compound & space group & system & method & remark & result & experiment \\
\hline
In$_{2}$AlSc$_{3}$N$_{6}$ & #8 & $\mathrm{O_{N}}$ (next to 1 Al, 4 In and 1 Sc), 8.33% O doping & DFT-r2SCAN & - & cell length a 16.48 angstrom; unit cell dimension b 3.180 angstrom; length of lattice vector c 5.522 angstrom; average nearest-neighbor distance at the 6-coordinate dopant site 2.316 angstrom; relative change in volume per atom -0.030 % & - \\
AlGa$_{3}$PSb$_{3}$ & #8 & $\mathrm{Ge_{Ga}}$ (next to 2 P and 2 Sb), 16.7% Ge doping & DFT-PBE & - & cell length a 14.05 angstrom; unit cell dimension b 4.361 angstrom; length of lattice vector c 7.379 angstrom; average nearest-neighbor distance at the 4-coordinate dopant site 2.662 angstrom; relative change in volume per atom 0.991 % & - \\
rock-salt KCl & - & (001) facet, 9.4 Å thick layer & PBE+D3 & - & electron affinity 1.2 eV & KCl (Fm-3m): electron affinity 0.4 eV \\
Pt$_{2}$Se$_{3}$Te & #156 & - & PBE+D3(BJ) & - & volume per atom 21 Å3/atom & - \\
Ti$_{2}$LaKO$_{6}$ & #38 & - & DFT-r2SCAN & - & computed largest energy gap near the Fermi level 2.597 eV; computed HOMO-LUMO gap 2.597 eV & - \\
Rb$_{3}$KH$_{4}$ & #221 & - & DFT-PBE & - & volume per atom 27 Å3/atom & - \\
1T-SnSe2 & P-3m1 & sheet, 1 layer & HSE06@PBE & - & electron affinity 5.0 eV & SnSe2 (P-3m1): electron affinity 5.18 eV (n-type) \\
zinc-blende SiGe & - & (110) facet, H-terminated 4.0 Å slab & DFT-PBE & - & computed minimum vertical band gap 2.153 eV & - \\
Al8As7P & P3m1 & - & PBE+D3(BJ) & doubtful: it includes the strain energy of another functional's geometry & energy of mixing ΔE$_{mix}$ (reference states: AlAs and AlP, both in space group P63mc) 2.607 meV per atom & - \\
Zn$_{4}$BeMgSe$_{6}$ & #156 & $\mathrm{Ag_{Zn}}$ (site 1 of 4), sublattice concentration 1/12 & PET-OMat-S (machine-learned potential) & - & substitutional energy 1.7 eV & - \\
WTa & #65 & (010) facet, 6.9 Å thick layer & RPBE & - & density of states N(E) averaged over approximately E$_{F}$ ± 0.2 eV 0.959 states/eV per atom & - \\
MgZn3O4 & Pm-3m & - & DFT-HSE06 & doubtful: it includes the strain energy of another functional's geometry & energy of mixing ΔE$_{mix}$ (reference states: MgO and ZnO, both in space group Fm-3m) -2.676 meV per atom & - \\
Al$_{6}$Cu$_{2}$AgCo & #156 & neutral $\mathrm{Co_{Cu}}$ (next to 8 Al and 3 Co), supercell of 30 atoms & revPBE & - & density of states N(E) averaged over approximately E$_{F}$ ± 0.4 eV 0.243 states/eV per atom & - \\
In$_{3}$P$_{2}$As & #156 & $\mathrm{Si_{P}}$ (site 2 of 2), sublattice concentration 1/8 & DFT-PBE & doubtful & total spin moment per cell 0.222 Bohr magnetons; largest on-site spin moment 0.028 Bohr magnetons & - \\
MnSb & #194 & - & DFT-PBEsol & - & total magnetic moment per atom 1.5 μB per atom & saturation moment per atom 1.75 μB (NiAs type, extrapolated to 0 K) \\
CdAuSb & #216 & (110) facet, 9.4 Å thick layer & DFT (LDA) & - & density of states N(E) averaged over approximately E$_{F}$ ± 0.2 eV 0.282 states/eV per atom & - \\
trigonal NaK$_{3}$Se$_{2}$O$_{8}$ & - & $\mathrm{Te_{Se}}$, sublattice concentration 1/6 & rev-vdW-DF2 & doubtful: it includes the strain energy of another functional's geometry & substitutional energy 1.0 eV & - \\
Pb$_{2}$Mo & #180 & - & EAM (force field) & - & volume per atom 25 Å3/atom & - \\
AlNiRuTa & #99 & (110) facet, 8.4 Å thick layer & WC & doubtful: it includes the strain energy of another functional's geometry & surface energy γ 2.1 J/m2 & - \\
AlScN$_{2}$ & #166 & (11-20) facet, 9.1 Å thick layer & DFT-PBEsol & - & avg. NN distance r$_{NN}$ 1.993 angstrom; geometric slab thickness excluding atomic radii 7.675 angstrom; minimum interatomic distance 1.914 angstrom & - \\
BaPd2P2 & P4/mmm & La substituting for Ba, 12.5% La & WC & - & density of states N(E) averaged over approximately E$_{F}$ ± 0.4 eV 0.351 states/eV per atom & - \\
AuLuGe & #186 & - & PET-OMat-S (machine-learned potential) & - & heat of formation -0.8 eV atom⁻¹ & - \\
LiOH & - & neutral $\mathrm{V_{Li}}$ in a sheet, 24-atom supercell, referenced to the pure elements & WC & - & formation energy E$_{f}$ 5.2 eV & - \\
MnP-type MoAs & #62 & - & DFT-PBEsol & - & cell length a 5.978 angstrom; unit cell dimension b 3.334 angstrom; length of lattice vector c 6.382 angstrom; density 8.922 g cm⁻³; avg. NN distance r$_{NN}$ 2.528 angstrom; minimum interatomic distance 2.528 angstrom & - \\